Simulation summary

amorphous In-Ga-Zn oxide (In:Ga:Zn = 4:1:1), O atom (neighbours Zn at 1.93 Å (which has 4 O), In at 2.07 Å (5 O), In at 2.16 Å (5 O); 2.56 Å from the defect) at interstitial H (charge -1; as H on metal; nearest metals In at 1.9 Å, Zn at 2.0 Å, In at 2.0 Å, Ga at 3.2 Å and In at 3.5 Å); r2SCAN (remark: such values missed their lab check; a learned potential made the glass; usually not the lowest form at this charge; the sign means little, as η is near 1); ¹⁷O quadrupole coupling C_Q (eQV_zz/h): 3.05 MHz; asymmetry parameter of the nuclear quadrupole interaction: 0.91